Within transition-state theory on rev-vdW-DF2//r2SCAN+rVV10, the etch step (*N)SiF3 + HF(g) + NH3(g) → *NH + NH3(g) + SiF4(g) (HF breaking the last Si-N back bond, with NH3 as the proton's relay; once the site has reacted with 2 HF) on amorphous Si3N4 surface terminated with 4.3 NH2 and 4.3 NH per nm² (scission of the 1.67 Å bond at the Si with starting bonds Si-F 1.58, 1.58, 1.58 Å and Si-N 1.67 Å, in-plane cell area 1.16 nm²) (remark: r2SCAN+rVV10 missed its lab check on barriers; its edge-sharing tetrahedra may be unusually reactive; one patch of a glass that a learned potential made; one site of one small amorphous model; the products lie above the transition state; the surface is metastable, as it has a lower form) is found to have a log₁₀ k (s⁻¹) for the step from an intermediate at 25 °C of 3.1, a log₁₀ k (s⁻¹) for the step from an intermediate at 250 °C of 7.3 and a log₁₀ k (s⁻¹) for the step from an intermediate at 600 °C of 9.6.
Within transition-state theory on rev-vdW-DF2//r2SCAN+rVV10, the reaction Mg-O-H* + LaCp3 → Mg-O-La(C5H5)2* + CpH (next cycle's ligand exchange; following O-H* + MgCp2 → O-Mg(C5H5)* + CpH and then O-Mg(C5H5)* + H2O → O-Mg(OH)* + CpH; the grafted Mg is bonded to two O and one OH of the surface) on OH-terminated α-cristobalite SiO2(101) with 4.9 OH nm⁻² as single silanols (1.63 nm² supercell) (remark: r2SCAN+rVV10 missed its lab check on barriers; the reference surface relaxed to a lower form; the starting fragment isn't quite the equation's) is found to have a log10(kf/s⁻¹) at 100 °C starting from the adsorbed pre-reaction complex of 9.3, a log10(kf/s⁻¹) at 200 °C starting from the adsorbed pre-reaction complex of 10.0, a log10(kf/s⁻¹) at 300 °C starting from the adsorbed pre-reaction complex of 10.5 and a log10(kf/s⁻¹) at 400 °C starting from the adsorbed pre-reaction complex of 10.8.
The etch step (*Si)Si(OH)3 + H2O(g) + H2O(g) → *SiH + H2O(g) + Si(OH)4(g) (H2O breaking the last Si-Si back bond, with a second H2O as the proton's relay; once the site has reacted with 2 H2O) on Si(110), with one H on each top Si atom (1.25 nm² cell) was studied in transition-state theory on RPBE//r2SCAN+rVV10 (remark: r2SCAN+rVV10 missed its lab check on barriers; a lower path may exist; in some methods the barrier is that of a needless saddle; the relay never takes the proton), where its log₁₀[k(25 °C)/s⁻¹] for reaction from the adsorbed complex equals -11.5, its log₁₀[k(250 °C)/s⁻¹] for reaction from the adsorbed complex equals -1.4 and its log₁₀[k(600 °C)/s⁻¹] for reaction from the adsorbed complex equals 4.0.